DFT results

Se2 Sn1 Te2 Zr1, 2D sheet, uniaxial Δa/a0 = +4.8%, with a the shortest lattice vector by GGA-PBEsol -> unit cell dimension a 3.987 Å, lattice parameter b 6.842 Å, mean nearest-neighbour (NN) spacing 2.790 Å, thickness excluding van der Waals radii 3.626 Å, minimum distance from Sn to its nearest neighbors 2.799 Å, distance from Sn to its farthest first-shell neighbor 2.927 Å
Sc2 Se1 Te1 (space group P3m1, trigonal) by r²SCAN+D3(BJ) -> volume 24.6 A^3/atom
HfW3Si4 (space group Pmm2) by GGA-PBEsol -> volume 15.2 A^3/atom
Mn1 Ni1 P1 (space group P6̄2m, hexagonal), +3% equibiaxial strain in (0001) by TPSS -> density of states within about 0.2 eV of the Fermi energy 0.742 states/eV per atom, spin polarization near the Fermi level -65.16 %, largest local magnetic moment (spin contribution) 2.468 μ_B, energy difference ΔE with respect to the unstrained lattice 16.21 meV/atom, average in-plane stress (tensile positive) 7.371 GPa
S1 Te1 Zn2 (space group P4̄m2, tetragonal) by HSE -> calculated direct gap Eg,dir 1.958 eV
Br6 Cs2 Pb1 Sn1 (space group P4/mmm, tetragonal) by GGA-PBEsol -> volume 41.1 A^3/atom
B7 N4 P3 (space group R3m, rhombohedral), -1.5% equibiaxial strain in (0001) by GFN1-xTB (tight binding) -> energy difference ΔE with respect to the unstrained lattice 6.691 meV/atom, average in-plane stress (tensile positive) -8.718 GPa
MgZrH6 (space group R-3m), on the lattice of CdZrH6 by GGA-PBE (remark: doubtful) -> density of states within about 0.2 eV of the Fermi energy 0.045 states/eV per atom
Ge1 Ir4 Si3 (space group Pmc2₁, orthorhombic) by GGA-PBEsol -> formation energy from the elements -0.62 eV per atom
BaMoP2O8 (space group P-3m1) by r²SCAN -> total magnetic moment per atom 0.17 Bohr magnetons per atom
Hg1 Mg1 Te3 Zn1 (space group P3m1, trigonal), ordered P3m1 structure with 50% unlike-atom pairs by GGA-PBEsol -> calculated band gap Eg 0.58 eV
Al1 Ga1 P2 (space group P4̄m2, tetragonal) by r²SCAN -> lowest q = 0 optical phonon frequency ν_opt (minus sign if imaginary) 131.1 cm^-1